DFT results

With HSE06, we obtain for the S_Te (q = 0) defect (next to 1 Hg and 3 Zn) in ordered Hg0.2Zn0.8S0.4Te0.6 in Cm, monoclinic (30-atom simulation cell, with respect to the elemental phases) an energy of formation of -0.40 eV. Calculations on the V_Hf (q = 0) defect in Y2HfRh2 in P4/mbm, tetragonal (30-atom simulation cell, with respect to the elemental phases) with r2SCAN yield an energy of formation of 1.74 eV. With r2SCAN-L, we obtain for a neutral Si vacancy (site 4 of 11) in GeSi15 in Pmm2 (32-atom cell, Si-rich) (remark: doubtful: it includes the strain energy of another functional's geometry) an energy of formation of 3.49 eV. Calculations on the P_Sb (q = 0) defect (site 2 of 2) in Al7P2As3Sb2 in R3m, rhombohedral (56-atom simulation cell, with respect to the elemental phases) with r2SCAN+D3(BJ) (remark: doubtful: it includes the strain energy of another functional's geometry) yield an energy of formation of -1.11 eV. With mBEEF, we obtain for the V_Mo (q = 0) defect (next to 6 S) in TiMo3S6Se2 in Pmm2, orthorhombic (24-atom simulation cell, with respect to the elemental phases) (remark: doubtful: it includes the strain energy of another functional's geometry) an energy of formation of 4.17 eV. Calculations on the Al_Ga (q = 0) defect (site 1 of 3) in YGa6AlN8 in P-42m, tetragonal (32-atom simulation cell, with respect to the elemental phases) with mBEEF (remark: doubtful: it includes the strain energy of another functional's geometry) yield an energy of formation of -1.97 eV. Calculations on a neutral Cs vacancy in Cs2PdTeO6 in P-3m1 (30-atom cell, from the pure elements) with PET-OMat-S (machine-learned potential) yield an energy of formation of 4.20 eV. With r2SCAN, we obtain for the P_Ni (q = 0) defect in HfNi4P2 in P42/mnm, tetragonal (28-atom simulation cell, with respect to the elemental phases) an energy of formation of 1.63 eV. Calculations on a neutral Au vacancy in Pt3Au2 in P-3m1 (35-atom cell, Au-rich) with SevenNet-0 (machine-learned potential) yield an energy of formation of 0.48 eV. Calculations on the S_Sn (q = 0) defect in a sheet of HfSnSSe3 (24-atom simulation cell, with respect to the elemental phases) with MS1 (remark: doubtful: it includes the strain energy of another functional's geometry) yield an energy of formation of 2.28 eV. With r2SCAN, we obtain for the V_O (q = 0) defect in Sc3CuO in Cmcm, orthorhombic (30-atom simulation cell, with respect to the elemental phases) an energy of formation of 6.77 eV. With rVV10, we obtain for the V_Se (q = 0) defect in TiSnS2Se2 in P-3m1, trigonal (54-atom simulation cell, with respect to the elemental phases) (remark: doubtful) an energy of formation of 0.78 eV.